Relaxed structures from a DFT study of a free-standing (111) film of 6 cation layers cut from monoclinic (P21/c) ZrO2; bare, doped with 1 Al for Zr and 1 interstitial H per 49 Å² cell

They can include metastable forms, forms that only their symmetry keeps from distorting, and reference structures, such as a clean host or a free molecule. Many lattices were held, and may come from another functional. Learned potentials proposed many of the starting structures, and made any amorphous part.

A film (1 Al, 1 H, 48 O and 23 Zr atoms), relaxed in r2SCAN+rVV10:
73
Lattice="7.3283 0 0 -3.1496 6.743 0 0 0 30.9" pbc="T T F"
O -1.16 6.182 6.976
O 1.774 5.506 7.24
O -0.318 1.316 7.31
O 3.489 2.145 7.496
Zr 1.66 1.143 7.923
Zr 5.253 0.743 7.979
Zr 3.206 4.202 8.244
Zr -0.13 4.943 8.17
O 1.296 3.317 8.588
O 5.275 4.185 8.626
O 0.151 6.733 9.099
O 3.148 6.064 9.235
O 5.503 1.701 9.777
O 1.131 1.055 9.975
O 3.288 3.519 10.202
O -0.15 4.485 10.385
Zr 5.315 3.495 10.711
Zr 1.377 3.027 10.825
Zr 6.575 0.295 11
Zr -0.47 6.595 11.111
O -2.364 5.605 11.445
O 1.531 6.603 11.628
O -0.45 2.28 11.837
O 2.435 1.615 12.083
O 1.815 4.035 12.577
O 4.721 3.343 12.796
O -0.411 5.757 13.089
O 6.64 0.015 13.247
Zr 1.59 5.782 13.608
Zr -2.315 5.301 13.674
Zr 2.848 2.601 13.844
Zr 6.277 2.132 13.909
O 4.381 1.162 14.285
O 0.946 2.166 14.456
O 3.14 4.557 14.691
O -1.286 3.882 14.92
O -1.917 6.319 15.438
O 0.991 5.654 15.674
O 6.328 1.324 15.925
O 2.902 2.29 16.094
Zr 4.44 0.852 16.537
Zr 1.001 1.328 16.455
Zr -0.884 4.885 16.687
Zr 2.544 4.437 16.756
O 0.661 3.449 17.106
O 4.552 4.392 17.263
O 2.551 0.092 17.57
O 2.358 6.191 17.766
O 4.784 1.805 18.356
O 0.402 1.229 18.532
O 2.582 3.682 18.759
O -0.819 4.541 18.907
Zr 4.607 3.593 19.261
Zr 0.742 3.145 19.355
Zr 5.894 0.429 19.579
Zr -1.147 6.679 19.652
O 4.315 5.731 19.894
O 0.869 6.512 20.164
O 1.885 1.742 20.545
O 6.192 2.377 20.468
O 3.847 3.537 21.169
O 0.7 3.956 21.356
O -1.168 5.89 21.686
O 2.849 6.735 21.683
Al -0.555 2.864 22.102
Zr 4.225 5.273 22.065
Zr 0.969 5.999 22.174
Zr 2.351 2.529 22.429
O 3.571 1.018 22.986
O 0.567 1.946 23.051
O -1.693 3.754 23.174
O 2.521 4.596 23.152
H 5.353 3.22 23.924

A film (1 Al, 1 H, 48 O and 23 Zr atoms), relaxed in r2SCAN+rVV10:
73
Lattice="7.3283 0 0 -3.1496 6.743 0 0 0 31.1" pbc="T T F"
O -1.162 6.042 6.992
O -0.326 1.162 7.329
O 1.766 5.363 7.26
O 3.482 2.004 7.51
Zr 1.653 1.001 7.94
Zr 5.243 0.601 7.999
Zr -0.137 4.803 8.189
Zr 3.197 4.058 8.264
O 1.285 3.173 8.605
O 5.264 4.053 8.646
O 0.142 6.596 9.118
O 3.121 5.913 9.268
O 5.508 1.568 9.788
O 1.119 0.913 9.992
O 3.281 3.353 10.215
O -0.156 4.35 10.399
Zr 5.306 3.358 10.73
Zr 1.364 2.889 10.842
Zr 6.564 0.161 11.02
Zr -0.482 6.455 11.129
O -2.378 5.464 11.461
O 1.511 6.499 11.655
O -0.463 2.153 11.857
O 2.389 1.464 12.121
O 1.835 3.918 12.571
O 4.706 3.206 12.814
O -0.416 5.571 13.093
O 3.485 6.632 13.256
Zr 1.577 5.656 13.626
Zr -2.33 5.171 13.692
Zr 6.259 2.001 13.926
Zr 2.834 2.48 13.851
O 4.354 1.03 14.297
O 0.916 2.096 14.479
O 3.123 4.446 14.705
O -1.366 3.729 14.984
O -1.874 6.221 15.416
O 0.97 5.518 15.686
O 6.327 1.097 15.902
O 2.888 2.192 16.086
Zr 4.41 0.747 16.544
Zr 0.978 1.215 16.458
Zr -0.911 4.79 16.707
Zr 2.514 4.303 16.756
O 0.608 3.329 17.118
O 4.497 4.395 17.307
O 2.535 0.022 17.575
O 2.224 6.025 17.843
O 4.888 1.773 18.25
O 0.367 1.092 18.523
O 2.576 3.413 18.724
O -0.853 4.488 18.927
Zr 0.664 3.058 19.34
Zr 4.554 3.517 19.273
Zr 5.867 0.294 19.555
Zr -1.192 6.673 19.658
O 4.294 5.644 19.906
O 0.802 6.741 20.208
O 6.037 2.283 20.438
O 1.622 1.673 20.668
O 1.027 4.138 21.04
O 3.926 3.575 21.333
O -1.233 5.854 21.705
Al 4.348 5.317 21.825
O 2.917 6.511 21.808
Zr 0.857 5.937 22.193
Zr 5.426 2.345 22.41
Zr 1.789 2.831 22.428
O 3.81 1.243 22.9
O -0.016 2.248 23.064
O 4.868 4.245 23.386
O 1.629 4.57 23.426
H -1.945 4.618 24.108

A film (1 Al, 1 H, 48 O and 23 Zr atoms), relaxed in r2SCAN+rVV10:
73
Lattice="7.3283 0 0 -3.1496 6.743 0 0 0 30.8" pbc="T T F"
O -1.151 6.045 6.996
O -0.314 1.164 7.334
O 1.777 5.365 7.261
O 3.495 2.007 7.515
Zr 1.665 1.004 7.944
Zr 5.254 0.602 8.002
Zr -0.125 4.806 8.191
Zr 3.209 4.06 8.267
O 1.296 3.175 8.607
O 5.275 4.058 8.649
O 0.153 6.6 9.121
O 3.128 5.914 9.273
O 5.522 1.572 9.79
O 1.129 0.915 9.995
O 3.293 3.35 10.216
O -0.144 4.354 10.4
Zr 5.316 3.362 10.733
Zr 1.373 2.893 10.844
Zr 6.577 0.168 11.022
Zr -0.472 6.457 11.131
O -2.368 5.466 11.463
O 1.52 6.509 11.657
O -0.453 2.161 11.861
O 2.392 1.464 12.127
O 1.851 3.926 12.566
O 4.715 3.21 12.816
O -0.404 5.565 13.091
O 3.498 6.641 13.252
Zr 1.588 5.665 13.624
Zr -2.321 5.176 13.692
Zr 2.846 2.491 13.847
Zr 6.272 2.009 13.934
O 4.365 1.033 14.298
O 0.923 2.117 14.485
O 3.129 4.462 14.701
O -1.375 3.734 14.997
O -1.846 6.247 15.404
O 0.974 5.527 15.688
O 6.345 1.07 15.898
O 2.9 2.21 16.067
Zr 4.408 0.756 16.536
Zr 0.994 1.228 16.461
Zr -0.909 4.832 16.707
Zr 2.515 4.314 16.752
O 0.586 3.332 17.108
O 4.485 4.446 17.298
O 2.544 0.072 17.585
O 2.187 6.019 17.88
O 4.961 1.807 18.201
O 0.378 1.064 18.552
O 2.592 3.348 18.656
O -0.871 4.562 18.889
Zr 4.545 3.526 19.233
Zr 0.62 3.11 19.295
Zr 5.894 0.357 19.528
Zr -1.203 6.727 19.727
O 4.253 5.572 19.994
O 3.952 0.176 20.241
O 6.088 2.407 20.377
O 1.616 1.765 20.692
O 1.11 4.297 20.836
O 3.807 3.28 21.312
O 6.106 0.127 21.744
O -1.14 5.93 21.716
Al 1.921 3.095 21.915
Zr 0.919 6.029 22.136
Zr 4.214 5.166 22.154
Zr 5.518 2.238 22.4
O 0.454 2.487 22.959
O 2.292 4.614 22.983
O 4.101 1.054 23.11
O 5.295 3.953 23.342
H 0.469 2.953 23.804

A film (1 Al, 1 H, 48 O and 23 Zr atoms), relaxed in r2SCAN+rVV10:
73
Lattice="7.3283 0 0 -3.1496 6.743 0 0 0 30.3" pbc="T T F"
O -1.234 6.156 6.994
O -0.391 1.296 7.328
O 1.702 5.483 7.259
O 3.416 2.121 7.515
Zr 1.587 1.117 7.938
Zr 5.181 0.721 7.998
Zr -0.202 4.919 8.189
Zr 3.135 4.181 8.263
O 1.225 3.293 8.606
O 5.204 4.159 8.644
O 0.079 6.708 9.116
O 3.082 6.045 9.25
O 5.426 1.676 9.798
O 1.058 1.03 9.991
O 3.215 3.506 10.221
O -0.223 4.459 10.404
Zr 5.243 3.471 10.73
Zr 1.305 2.998 10.836
Zr 6.502 0.27 11.02
Zr -0.541 6.571 11.131
O -2.436 5.583 11.467
O 1.462 6.568 11.643
O -0.52 2.253 11.852
O 2.381 1.598 12.088
O 1.733 4.001 12.597
O 4.654 3.319 12.816
O -0.486 5.749 13.111
O 3.415 6.733 13.278
Zr 1.521 5.743 13.622
Zr -2.385 5.276 13.7
Zr 6.206 2.116 13.926
Zr 2.771 2.578 13.86
O 4.314 1.134 14.304
O 0.875 2.118 14.454
O 3.075 4.518 14.709
O -1.342 3.869 14.929
O -2.007 6.273 15.484
O 0.926 5.632 15.674
O 6.237 1.392 15.976
O 2.825 2.247 16.11
Zr 4.359 0.815 16.501
Zr 0.937 1.28 16.462
Zr -0.962 4.812 16.736
Zr 2.485 4.415 16.804
O 0.614 3.429 17.139
O 4.478 4.366 17.312
O 2.576 0.008 17.594
O 2.325 6.25 17.71
O 0.388 1.084 18.466
O 4.578 1.938 18.53
O 2.573 3.711 18.788
H 3.744 1.709 18.977
O -1.008 4.375 18.957
Al 4.42 3.829 19.141
Zr 0.667 3.065 19.355
Zr 5.944 0.297 19.582
Zr -1.181 6.535 19.656
O 4.266 5.597 19.89
O 0.877 6.424 20.101
O 1.984 1.664 20.417
O -0.866 2.043 20.445
O 4.292 3.336 20.989
O 0.906 3.934 21.174
O -1.13 5.944 21.706
O 2.841 6.634 21.771
Zr 4.337 5.005 22.109
Zr 0.967 5.778 22.075
Zr 2.105 2.455 22.311
Zr 5.743 2.123 22.357
O 3.855 1.177 22.757
O 0.391 1.866 23.017
O 2.481 4.401 23.023
O 5.395 3.82 23.306

A film (1 Al, 1 H, 48 O and 23 Zr atoms), relaxed in r2SCAN+rVV10:
73
Lattice="7.3283 0 0 -3.1496 6.743 0 0 0 30.2" pbc="T T F"
O -1.233 6.156 6.977
O 1.701 5.478 7.237
O -0.391 1.289 7.309
O 3.416 2.118 7.494
Zr 1.585 1.117 7.924
Zr 5.179 0.717 7.975
Zr 3.132 4.174 8.241
Zr -0.202 4.918 8.17
O 1.223 3.291 8.588
O 5.203 4.158 8.623
O 0.082 6.707 9.099
O 3.072 6.036 9.234
O 5.432 1.674 9.772
O 1.06 1.029 9.974
O 3.216 3.493 10.199
O -0.222 4.46 10.386
Zr 5.243 3.467 10.705
Zr 1.306 3.004 10.828
Zr 6.498 0.266 10.996
Zr -0.539 6.571 11.113
O -2.439 5.579 11.443
O 1.456 6.591 11.637
O -0.52 2.25 11.832
O 2.365 1.594 12.08
O 1.743 4.017 12.579
O 4.648 3.312 12.785
O -0.487 5.735 13.09
O 3.416 6.73 13.251
Zr 1.511 5.76 13.63
Zr -2.395 5.269 13.657
Zr 2.779 2.575 13.84
Zr 6.206 2.095 13.897
O 4.316 1.149 14.304
O 0.879 2.134 14.445
O 3.076 4.521 14.692
O -1.361 3.851 14.9
O -1.992 6.277 15.43
O 0.928 5.634 15.676
O 6.273 1.326 15.928
O 2.816 2.261 16.103
Zr 0.948 1.273 16.432
Zr 4.395 0.89 16.593
Zr -0.971 4.817 16.66
Zr 2.461 4.406 16.758
O 0.571 3.425 17.12
O 4.461 4.387 17.277
O -0.611 6.738 17.555
O 2.312 6.208 17.724
O 4.769 1.92 18.421
O 0.436 1.105 18.503
O 2.547 3.618 18.742
O -1.027 4.413 18.949
Al 4.4 3.692 19.027
Zr 0.612 3.108 19.313
Zr 5.836 0.39 19.52
Zr -1.273 6.479 19.548
O 4.18 5.594 19.844
O 0.787 6.446 20.086
H 2.953 2.073 20.226
O 2.071 1.716 20.459
O -0.798 2.065 20.495
O 4.246 3.291 20.913
O 0.917 3.962 21.168
O -1.238 5.989 21.653
O 2.742 6.667 21.749
Zr 4.246 5.037 21.99
Zr 0.863 5.831 22.031
Zr 5.657 2.152 22.344
Zr 1.996 2.548 22.457
O 3.751 1.231 22.771
O 0.293 1.943 23.107
O 2.427 4.445 23.062
O 5.307 3.871 23.223

A film (1 Al, 1 H, 48 O and 23 Zr atoms), relaxed in r2SCAN+rVV10:
73
Lattice="7.3283 0 0 -3.1496 6.743 0 0 0 30.3" pbc="T T F"
O -1.232 6.144 6.992
O -0.392 1.275 7.329
O 1.7 5.469 7.261
O 3.415 2.108 7.514
Zr 1.587 1.104 7.938
Zr 5.179 0.707 8
Zr -0.204 4.907 8.189
Zr 3.132 4.166 8.264
O 1.22 3.278 8.605
O 5.2 4.153 8.646
O 0.075 6.698 9.117
O 3.067 6.026 9.26
O 5.432 1.669 9.795
O 1.053 1.016 9.991
O 3.213 3.475 10.218
O -0.224 4.45 10.402
Zr 5.239 3.461 10.732
Zr 1.299 2.986 10.835
Zr 6.499 0.264 11.022
Zr -0.548 6.558 11.131
O -2.445 5.57 11.468
O 1.453 6.574 11.646
O -0.526 2.25 11.856
O 2.355 1.577 12.103
O 1.752 4.001 12.58
O 4.646 3.306 12.819
O -0.486 5.706 13.101
O 3.413 6.733 13.275
Zr 1.517 5.735 13.615
Zr -2.393 5.271 13.703
Zr 6.196 2.113 13.932
Zr 2.765 2.578 13.857
O 4.298 1.117 14.302
O 0.859 2.157 14.462
O 3.066 4.525 14.708
O -1.389 3.854 14.959
O -1.982 6.3 15.458
O 0.906 5.608 15.664
O 6.23 1.353 15.969
O 2.823 2.259 16.1
Zr 4.319 0.788 16.484
Zr 0.931 1.295 16.463
Zr -0.974 4.843 16.74
Zr 2.473 4.414 16.804
O 0.581 3.427 17.145
O 4.456 4.441 17.324
O 2.561 0.042 17.583
O 2.264 6.23 17.731
H 5.671 2.299 17.918
O 4.845 2.031 18.352
O 0.371 1.106 18.465
O 2.576 3.663 18.772
O -1.01 4.41 18.955
Al 4.383 3.834 19.156
Zr 0.666 3.091 19.382
Zr 5.925 0.316 19.594
Zr -1.179 6.595 19.66
O 4.248 5.622 19.893
O 0.859 6.499 20.116
O 1.889 1.68 20.486
O -0.891 2.075 20.456
O 4.259 3.354 20.99
O 0.909 3.99 21.173
O -1.145 5.957 21.705
O 2.824 6.671 21.78
Zr 4.314 5.038 22.103
Zr 0.945 5.826 22.094
Zr 2.072 2.498 22.346
Zr 5.71 2.154 22.362
O 3.824 1.204 22.78
O 0.352 1.927 23.046
O 2.455 4.451 23.04
O 5.356 3.851 23.308

A film (1 Al, 1 H, 48 O and 23 Zr atoms), relaxed in r2SCAN+rVV10:
73
Lattice="7.3283 0 0 -3.1496 6.743 0 0 0 30.3" pbc="T T F"
O -1.188 6.16 6.988
O -0.35 1.284 7.322
O 1.742 5.48 7.253
O 3.457 2.123 7.508
Zr 1.627 1.12 7.936
Zr 5.22 0.718 7.993
Zr -0.162 4.921 8.183
Zr 3.173 4.176 8.259
O 1.261 3.293 8.601
O 5.241 4.169 8.64
O 0.121 6.712 9.111
O 3.101 6.034 9.26
O 5.483 1.684 9.784
O 1.098 1.032 9.988
O 3.257 3.478 10.211
O -0.181 4.467 10.397
Zr 5.282 3.472 10.723
Zr 1.342 3.009 10.842
Zr 6.539 0.276 11.016
Zr -0.505 6.572 11.12
O -2.402 5.582 11.456
O 1.488 6.617 11.651
O -0.484 2.264 11.852
O 2.379 1.586 12.108
O 1.802 4.03 12.578
O 4.687 3.32 12.807
O -0.443 5.71 13.09
O 3.46 6.741 13.262
Zr 1.547 5.775 13.633
Zr -2.347 5.279 13.681
Zr 2.813 2.577 13.847
Zr 6.238 2.109 13.923
O 4.34 1.154 14.311
O 0.906 2.182 14.473
O 3.111 4.541 14.696
O -1.358 3.845 14.961
O -1.923 6.299 15.431
O 0.955 5.634 15.671
O 6.305 1.269 15.926
O 2.861 2.288 16.121
Zr 0.971 1.284 16.452
Zr 4.42 0.887 16.616
Zr 2.511 4.43 16.707
Zr -0.933 4.85 16.715
O 0.638 3.455 17.175
O 4.475 4.471 17.316
O 2.554 0.051 17.582
O 2.251 6.137 17.789
O 4.784 1.955 18.382
O 0.374 1.099 18.461
H 2.951 2.511 18.622
O 2.681 3.446 18.738
O -1.006 4.44 18.959
Al 4.547 3.794 19.122
Zr 0.544 3.066 19.378
Zr 5.845 0.388 19.554
Zr -1.245 6.599 19.644
O 4.195 5.612 19.866
O 0.804 6.522 20.117
O 1.852 1.686 20.476
O -0.908 2.137 20.46
O 4.273 3.363 20.975
O 0.968 4.032 21.081
O -1.185 5.952 21.695
O 2.788 6.723 21.753
Zr 4.26 5.074 22.062
Zr 0.913 5.86 22.065
Zr 2.036 2.535 22.323
Zr 5.644 2.199 22.371
O 3.774 1.229 22.772
O 0.307 2.01 23.023
O 2.406 4.491 23.013
O 5.27 3.883 23.312

A film (1 Al, 1 H, 48 O and 23 Zr atoms), relaxed in r2SCAN+rVV10:
73
Lattice="7.3283 0 0 -3.1496 6.743 0 0 0 30.4" pbc="T T F"
O -1.242 6.161 7.009
O -0.382 1.348 7.326
O 1.715 5.5 7.255
O 3.428 2.125 7.519
Zr 1.59 1.133 7.948
Zr 5.197 0.74 7.991
Zr -0.188 4.922 8.183
Zr 3.151 4.194 8.254
O 1.257 3.313 8.607
O 5.23 4.131 8.637
O 0.103 6.701 9.115
O 3.163 6.074 9.198
O 5.408 1.655 9.819
O 1.09 1.056 9.994
O 3.231 3.57 10.235
O -0.209 4.443 10.407
Zr 5.264 3.472 10.714
Zr 1.345 3.019 10.866
Zr 6.532 0.241 11.001
Zr -0.49 6.566 11.129
O -2.379 5.599 11.456
O 1.525 6.427 11.594
O -0.505 2.223 11.849
O 2.441 1.605 12.057
O 1.711 3.954 12.676
O 4.708 3.389 12.816
O -0.458 5.794 13.149
O 3.484 6.697 13.296
Zr -2.33 5.272 13.7
Zr 1.559 5.769 13.669
Zr 6.229 2.091 13.867
Zr 2.846 2.502 13.865
O 4.422 1.138 13.968
O 0.935 2.003 14.528
O 3.1 4.466 14.748
O -1.221 3.837 14.944
O -2.021 6.223 15.559
O 0.994 5.794 15.746
O 6.068 1.31 16.044
O 3.064 2.016 16.07
Zr 1.165 1.259 16.478
H 5.959 2.162 16.492
Zr -0.815 4.87 16.693
Zr 2.605 4.391 16.784
Al 4.347 0.622 16.86
O 0.707 3.372 17.065
O 4.602 4.31 17.287
O 2.66 0.048 17.634
O 2.317 6.09 17.814
O 4.812 1.694 18.298
O 0.449 1.094 18.519
O 2.634 3.507 18.738
O -0.783 4.487 18.908
Zr 4.643 3.468 19.236
Zr 0.754 3.073 19.374
Zr 5.949 0.333 19.556
Zr -1.141 6.604 19.688
O 4.325 5.614 19.982
O 0.889 6.563 20.194
O 6.19 2.296 20.384
O 1.817 1.658 20.597
O 1.013 4.026 21.147
O 4.021 3.357 21.265
O 6.03 0.037 21.794
O -1.105 5.917 21.759
Zr 0.968 5.894 22.141
Zr 4.299 5.146 22.192
Zr 5.66 2.211 22.446
Zr 2.068 2.607 22.399
O 3.835 1.209 22.884
O 0.31 2.039 23.063
O 2.402 4.585 23.132
O 5.332 3.912 23.391

A film (1 Al, 1 H, 48 O and 23 Zr atoms), relaxed in r2SCAN+rVV10:
73
Lattice="7.3283 0 0 -3.1496 6.743 0 0 0 30.4" pbc="T T F"
O -1.223 6.132 7.004
O -0.381 1.262 7.342
O 1.71 5.456 7.274
O 3.425 2.098 7.527
Zr 5.191 0.693 8.014
Zr 1.598 1.094 7.951
Zr -0.194 4.895 8.2
Zr 3.141 4.153 8.281
O 1.229 3.267 8.62
O 5.209 4.143 8.662
O 0.085 6.688 9.126
O 3.072 6.014 9.278
O 5.448 1.661 9.806
O 1.062 1.007 10.005
O 3.223 3.456 10.234
O -0.214 4.441 10.412
Zr 5.249 3.45 10.747
Zr 1.305 2.979 10.852
Zr 6.508 0.258 11.039
Zr -0.543 6.548 11.137
O -2.439 5.554 11.469
O 1.458 6.577 11.656
O -0.518 2.244 11.876
O 2.352 1.564 12.122
O 1.77 3.994 12.595
O 4.654 3.297 12.845
O -0.478 5.689 13.09
O 3.422 6.714 13.279
Zr 1.521 5.734 13.617
Zr -2.389 5.254 13.699
Zr 2.769 2.55 13.872
Zr 6.203 2.116 13.969
O 4.29 1.118 14.332
O 0.875 2.146 14.501
O 3.064 4.504 14.744
O -1.325 3.867 14.98
O -1.911 6.264 15.432
O 0.85 5.556 15.642
O 6.246 1.25 15.925
O 2.803 2.233 16.174
Al -0.828 4.981 16.407
Zr 0.903 1.213 16.464
Zr 4.326 0.74 16.563
H 4.837 3.535 16.589
Zr 2.337 4.348 16.774
O 0.437 3.583 17.178
O 4.756 4.303 17.178
O -0.628 6.563 17.53
O 2.379 6.119 17.707
O 4.732 1.738 18.306
O 0.402 1.127 18.499
O 2.576 3.604 18.704
Zr 4.618 3.509 19.312
O -0.913 4.488 19.259
Zr 0.667 3.119 19.38
Zr 5.88 0.325 19.557
Zr -1.192 6.572 19.626
O 4.232 5.64 19.96
O 0.848 6.527 20.155
O 6.133 2.231 20.397
O 1.802 1.675 20.549
O 0.969 4.013 21.179
O 3.996 3.373 21.279
O 5.965 0.02 21.797
O -1.166 5.966 21.777
Zr 0.914 5.879 22.135
Zr 4.264 5.164 22.222
Zr 2.027 2.578 22.377
Zr 5.628 2.2 22.464
O 3.801 1.213 22.878
O 0.273 1.997 23.06
O 2.367 4.572 23.136
O 5.309 3.916 23.396

A film (1 Al, 1 H, 48 O and 23 Zr atoms), relaxed in r2SCAN+rVV10:
73
Lattice="7.3283 0 0 -3.1496 6.743 0 0 0 30.4" pbc="T T F"
O -1.201 6.145 7.002
O -0.36 1.271 7.341
O 1.731 5.468 7.272
O 3.446 2.11 7.525
Zr 1.619 1.106 7.95
Zr 5.211 0.704 8.014
Zr -0.173 4.908 8.198
Zr 3.162 4.165 8.279
O 1.249 3.279 8.617
O 5.229 4.156 8.661
O 0.105 6.701 9.125
O 3.088 6.023 9.281
O 5.472 1.674 9.805
O 1.082 1.019 10.005
O 3.245 3.462 10.23
O -0.193 4.455 10.41
Zr 5.27 3.462 10.744
Zr 1.325 2.992 10.85
Zr 6.53 0.271 11.041
Zr -0.523 6.559 11.136
O -2.418 5.565 11.469
O 1.476 6.597 11.657
O -0.498 2.261 11.877
O 2.367 1.575 12.123
O 1.798 4.012 12.585
O 4.672 3.308 12.843
O -0.458 5.698 13.089
O 3.445 6.727 13.276
Zr 1.542 5.748 13.617
Zr -2.367 5.264 13.703
Zr 2.798 2.567 13.862
Zr 6.223 2.135 13.972
O 4.31 1.13 14.334
O 0.898 2.181 14.499
O 3.078 4.521 14.738
O -1.321 3.875 14.985
O -1.882 6.281 15.434
O 0.87 5.561 15.647
O 6.285 1.23 15.907
O 2.822 2.247 16.169
Zr 0.935 1.242 16.448
Al -0.819 4.954 16.396
Zr 4.362 0.768 16.555
Zr 2.343 4.33 16.749
O 0.442 3.574 17.174
O 4.72 4.533 17.275
O -0.588 6.573 17.537
H 4.468 5.427 17.555
O 2.424 6.118 17.702
O 4.785 1.762 18.291
O 0.432 1.114 18.49
O 2.595 3.597 18.695
Zr 4.641 3.508 19.311
O -0.878 4.485 19.277
Zr 0.693 3.117 19.382
Zr 5.913 0.33 19.557
Zr -1.144 6.578 19.63
O 4.266 5.65 19.965
O 0.885 6.54 20.16
O 6.167 2.227 20.402
O 1.83 1.676 20.552
O 1.014 4.019 21.176
O 4.029 3.379 21.276
O 6 0.022 21.806
O -1.126 5.967 21.785
Zr 0.953 5.879 22.142
Zr 4.303 5.171 22.223
Zr 2.063 2.583 22.379
Zr 5.663 2.202 22.466
O 3.835 1.218 22.879
O 0.308 2.004 23.062
O 2.401 4.573 23.142
O 5.339 3.916 23.398
